Calculated properties

SnCd2LaGe (space group I4mm), in the LaAg2SnGe lattice / PBEsol / theoretical band gap: 0.00 eV
AgTiHf2 (space group P4/mmm) / PET-MAD-S 1.6 (machine-learned potential) / shear modulus (Hill average): 36.43 GPa / Young's modulus (Hill average): 98.07 GPa / elastic constant C11: 158.7 GPa / elastic constant C12: 58.99 GPa / elastic constant C13: 100.0 GPa / elastic constant C33: 120.0 GPa
AlZnMgSr (space group F-43m), pressurized to 1.5 GPa / LDA+U / density of states within about 0.2 eV of the Fermi level: 0.328 states/eV per atom / mean Fermi velocity: 8.614 10⁵ m/s
HfSe2Cl2 (space group P-1) / rVV10 / bulk modulus: 28 GPa
ordered Ag2ZnSiSe1.5S2.5 (space group P1), +3% [100] uniaxial strain / PBEsol / theoretical smallest direct gap: 1.261 eV
RaSr2Se3 (space group P-3m1), -1% biaxial strain in the (11-20) plane / M05-2X / theoretical smallest direct gap: 5.655 eV
CoReB2 (space group Amm2) / HSEsol / theoretical band gap: 0.00 eV
TiSnO3 (space group P2_1/m), (010) biaxial strain, ε = +2.4% / rVV10 / volume: 15.5 Å³ per atom
La2Si2Te (space group R-3m) / PET-OMat-S (machine-learned potential) / elastic constant C44: 49.90 GPa / Poisson's ratio (Hill average): 0.278 / longitudinal speed of sound in a polycrystal: 4.266 km/s / transverse speed of sound in a polycrystal: 2.366 km/s / elastic Debye temperature: 263.7 K
Zr2ReRh (space group P4/mmm), on the lattice of Zr2FeRh / PBEsol (remark: doubtful) / mean Fermi velocity: 4.664 10⁵ m/s
BaAl2Si2O8 (space group P-3) / r2SCAN / lowest optical phonon at the zone centre (negative if imaginary): 85.58 cm⁻¹
ZnSr2Te2F2 (space group P-4m2), (100) biaxial strain, ε = +1.2% / SevenNet-0+D3(BJ) (machine-learned potential) / energy relative to the unstrained cell: 1.430 meV/atom / mean in-plane stress, positive in tension: 0.812 GPa
TiCu2Ag2Te4 (space group I-42m), (001) biaxial strain, ε = -0.75% / PET-MAD-S 1.6 (machine-learned potential) / energy relative to the unstrained cell: 0.553 meV/atom / mean in-plane stress, positive in tension: -0.446 GPa
zinc indium selenide (space group P-42m), (001) biaxial strain, ε = -1% / r2SCAN / lowest optical phonon at the zone centre (negative if imaginary): 55.48 cm⁻¹
Ge3S5Se (space group Cm) / HSEsol / theoretical smallest direct gap: 0.952 eV
In2Mg2Se5 (space group P-3m1) / LDA / hole mass (harmonic mean over directions): 0.366 m_e